{"compound": "gaseous Ru(iPrCp)⁻", "system": "triplet, anion of: (isopropylcyclopentadienyl)ruthenium", "method": "B2GP-PLYP-D3(BJ)//ωB97X-D3(BJ)", "remark": "the singlet is spin-contaminated, so the true gap is probably about twice this; a ground state's spin is unsure", "singlet energy relative to the triplet (without ZPE) [eV]": 0.26}
{"compound": "SiH3OC(CH3)(CHC(CH3)(O))(ads) → SiH2OC(CH3)(CHC(CH3)(O))(ads) + H(ads) on Ir(111)", "method": "r²SCAN+rVV10//rev-vdW-DF2", "remark": "the same calculation in rev-vdW-DF2 missed its lab check; a lower, chelated state may have been missed; the barrier may be far too high, as the path may not begin at the reactant's lowest pose; it probably has a faster way to split; no saddle was found on the path; further bonds break past the saddle", "ΔE_max of the proposed path vs. adsorbed reactant [eV]": 0.87}
{"compound": "antipolar orthorhombic (Pbca) ZrO2 with Yb on 6.25% of the cation sites and compensating vacancies on 1.56% of the O sites", "system": "stress-free, one quasi-random Zr30Yb2O63 cell", "method": "r²SCAN+rVV10", "average Bader charge per Yb atom [e]": 2.20, "average Bader charge per Zr atom [e]": 2.69, "average Bader charge per O atom [e]": -1.35}
{"compound": "Re segregant at the Ta-terminated Mo(110)/WC-type TaN(0001) coincidence interface", "system": "one impurity atom per 1.05 nm², near-coincidence match of 15:14 surface cells, in-plane rotation 0.4°, misfit accommodated by straining TaN 1.4% and -0.7%", "method": "RPBE", "remark": "the same calculation in r2SCAN missed its lab check; an idealized interface, with no sites tried inside the TaN", "free-surface minus interface segregation energy per solute atom (Rice-Wang, negative = embrittling), with the solute on the TaN fracture surface [eV]": 0.89}
{"compound": "monoclinic zirconium oxide", "space_group": "P2_1/c, No. 14", "system": "point defect F_i, net spin moment: 1 μB for charge 0, 0 μB for charge -1, metastable defect configuration for charge -1", "method": "HISS", "remark": "this method missed its lab check", "transition level ε(1-/0) measured from the VBM [eV]": 2.26, "transition level ε(1-/0) measured down from the CBM [eV]": 3.87}
{"compound": "gaseous Pb(OH)4", "system": "name: tetrahydroxolead", "method": "binary-encounter-Bethe (BEB) theory on Hartree-Fock orbitals with an ωB97M-V threshold", "remark": "not checked against measurements; too low, as an outer core shell is left out", "kiz (Maxwellian, Te = 2 eV) [m³/s]": 7.3e-17, "kiz (Maxwellian, Te = 3 eV) [m³/s]": 8.8e-16, "kiz (Maxwellian, Te = 5 eV) [m³/s]": 7.9e-15, "kiz (Maxwellian, Te = 10 eV) [m³/s]": 5.2e-14}
{"compound": "pristine NiSi(010) in the Pnma setting with b as the smallest lattice parameter", "system": "surface Si atom (bonded to 4 Ni and Si, and to Cl of the adsorbate; 0.1 Å below the adsorbate-free surface's top heavy atom) beside intact adsorbed SiCl4, at a coverage of 0.89/nm²", "method": "PBEsol ΔSCF on r²SCAN+rVV10 geometries", "remark": "its lab check passed, but had no case like this; the thin slab distorts; the surface is metastable, as it has a lower form; at best metastable, as a reacted form is lower", "EB(Si 2p3/2) (EF = 0, calibrated to one experimental line) [eV]": 100.10, "EB(Si 2p3/2) − EB(substrate Si 2p3/2) [eV]": 0.33}
{"compound": "monoclinic (P21/c) HfO2 with Dy on 18.8% of the cation sites and compensating vacancies on 4.69% of the O sites", "system": "stress-free, one quasi-random Hf26Dy6O61 cell", "method": "HSE06 on r²SCAN+rVV10 geometries", "remark": "not checked against measurements; the polar phase is strongly distorted", "energy relative to the polar orthorhombic Pca2_1 phase [meV per formula unit]": -24.6}
{"compound": "reaction of the HF2⁻ anion with SiH2(OH)–GeH3 (model compound for SiGe) that cleaves the Si–Ge linkage in water", "system": "3 additional explicit H₂O, etchant at 1 mol L⁻¹, associative reaction path", "method": "r²SCAN-D4/SMD//B3LYP-D4", "remark": "this method missed its lab check", "G(product complex) − G(separated reactants) at 25 °C [kJ/mol]": -86.7}
{"compound": "bixbyite In2O3", "space_group": "Ia-3", "system": "B on O's site", "method": "r²SCAN with HSE06 band edges", "highest stable charge q [e]": 5, "lowest stable charge state q [e]": 0.00}
{"compound": "Cl/Si(100)-(2×1) at one Cl per dimer atom", "system": "SiCl4 adsorbed, lateral cell area: 1.18 nm²", "method": "r²SCAN+rVV10", "remark": "not checked against measurements", "energy of molecular adsorption, with negative values meaning bound [eV]": -0.28}
{"compound": "gaseous LuI3", "system": "name: lutetium triiodide", "method": "ωB97M-V//ωB97X-D3(BJ)", "energy of the relaxed cation relative to the cation at the neutral geometry [eV]": -0.56, "anion relaxation energy (E_relaxed − E_neutral geometry) [eV]": -0.17}
{"compound": "beta-Si3N4", "space_group": "P63/m", "system": "Cr on Si's site, in its lowest form at each charge", "method": "r2SCAN", "remark": "not checked against measurements", "relaxation volume for q = -2, EF at the VBM [Å³]": 11.4, "charge-state -2 relaxation volume, Fermi level pinned to the conduction band edge [Å³]": 6.7}
{"compound": "gaseous ReO", "system": "name: rhenium monoxide", "method": "B2GP-PLYP-D3(BJ)//ωB97X-D3(BJ)", "remark": "a ground state's spin is unsure; lacks the spin-orbit correction", "vertical ionization potential [eV]": 8.70}
{"compound": "AlH2(EtCp) adsorbed on Al-terminated RuAl(100)", "method": "detailed balance with unit sticking on rev-vdW-DF2", "remark": "this method missed its lab check on binding energies", "log10 of the thermal desorption rate constant k_des in s⁻¹ at 200 °C": -8.3, "log10 of the thermal desorption rate constant k_des in s⁻¹ at 300 °C": -3.6, "log10 of the thermal desorption rate constant k_des in s⁻¹ at 400 °C": -0.3}
{"compound": "Ta(CH3O)* dissociation to Ta* + CH3O* over Al-terminated Al3Ta(110)", "method": "harmonic transition-state theory on RPBE//rev-vdW-DF2", "log10 of the forward rate coefficient in s⁻¹ at 200 °C": -2.2, "log10 of the forward rate coefficient in s⁻¹ at 300 °C": 0.3, "log10 of the forward rate coefficient in s⁻¹ at 400 °C": 2.0, "log10 of the reverse rate constant in s⁻¹ at 300 °C, per site at unit coverages": 8.8}
{"compound": "gas-phase reaction Lu(OEt)3 → LuH(OEt)2 + MeCHO", "method": "PBE0-D3(BJ)", "remark": "not checked against measurements", "ΔrH(298 K) [kJ/mol]": 232.2, "entropy of reaction, ΔS_rxn (T = 298 K, P = 1 bar) [J/(mol K)]": 159}
{"compound": "isolated neutral F–Os diatomic system", "system": "lowest-energy electronic solution found", "method": "scalar-relativistic r²SCAN", "energy spacing of the two most stable electronic configurations identified at an interatomic distance of 1.6 Å [eV]": 0.72}
{"compound": "a-InGaZnO4 at a low density of 5.53 g/cm³", "system": "O atom (neighbours Ga at 1.88 Å (which has 4 O), In at 2.04 Å (4 O), In at 2.07 Å (5 O); 2.35 Å from the defect) at an O vacancy (charge +2; the missing O was bonded to 2 In and 1 Ga; nearest metals In at 2.1 Å, In at 2.5 Å, Ga at 2.6 Å, Ga at 3.2 Å and Zn at 3.6 Å)", "method": "HSE06 ΔSCF on r²SCAN geometries", "remark": "not checked against measurements; a learned potential made the glass; includes a lasting rearrangement of the glass; without the cell's charged background, about 0.2 eV higher per unit of positive charge", "O 1s BE shift vs. mean O BE of the defect-free film [eV]": 0.64}
{"compound": "platinum (Pt)", "space_group": "Fm-3m, No. 225", "method": "PBEsol + non-self-consistent spin-orbit coupling", "remark": "not checked against measurements", "area-normalized bulk ballistic conductance G_bal/A along [111] at room temperature [×10¹⁵ S/m²]": 1.73}
{"compound": "W(110) (clean surface)", "system": "reaction Hf(MeCp)2Me(OMe) → Hf(MeCp)2(OMe)* + Me* (Hf(MeCp)2Me(OMe) = methoxo(methyl)bis(methylcyclopentadienyl)hafnium) at a full inhibitor layer of 3-hexyne (bound by hexyne → C6H9* + ½ H2; 3.4 per nm²), lateral cell area: 1.48 nm²", "method": "optB88-vdW//r²SCAN+rVV10", "remark": "not checked against measurements; a product has no bond to the surface, and might desorb", "E(adsorbed products) − E(separated reactants) [eV]": 0.54}
{"compound": "alpha-quartz silicon dioxide", "space_group": "P3_221, No. 154", "system": "point defect Au_i, net spin moment: 1 μB for charge 0, 0 μB for charge -1, metastable defect configuration for charge -1", "method": "HSE06", "remark": "one charge is never the lowest (negative U)", "ΔQ (0/-1) [amu^½ Å]": 2.80, "maximum atomic displacement between charge states 0 and -1 [Å]": 0.25}
{"compound": "gaseous BH3(NHMe2)", "system": "name: (dimethylamine)trihydridoboron", "method": "B2GP-PLYP-D3(BJ)//ωB97X-D3(BJ)", "remark": "not checked against measurements", "vertical ionization potential [eV]": 10.31, "adiabatic IE [eV]": 8.81}
{"compound": "monoclinic HfO2", "space_group": "P21/c", "system": "N on O's site next to Si on Hf's site, charge -1, on the O site with 4 Hf at 2.14 to 2.25 Å, atom: Hf with 6 O at 2.07 to 2.27 Å and 1 N at 2.30 Å, 2.3 Å from the defect", "method": "r2SCAN", "net Bader charge on Hf in the ground state [e]": 2.63, "Hf Bader charge variation ΔQ with respect to the perfect lattice [e]": -0.02}